First-principles data

When Cd4Te3Se (P-43m, no. 215) is calculated with r2SCAN+rVV10 (remark: doubtful: it includes the strain energy of another functional's geometry), the energy of mixing from CdTe and CdSe in the F-43m structure is 10.29 meV/atom.